Calculated properties

HSE06 run on BaAg2VS4(010) (I222, orthorhombic), 3.5 Å thick film finished: maximum local spin moment = 1.013 Bohr magnetons
LDA run on BiNbO4(110) (Cmc21, orthorhombic), 7.6 Å thick film finished: computed band gap = 2.35 eV [measured: bulk BiNbO4 (phase not stated): band gap = 3.5 eV]
r2SCAN+SOC run on V2Mo(110) (I4/mmm, tetragonal), 12.8 Å thick film finished: surface energy γ = 2.72 J/m²
r2SCAN run on HfZr4NbN6 (P3m1, trigonal) finished: density of states within about 0.4 eV of the Fermi energy = 0.333 states/eV per atom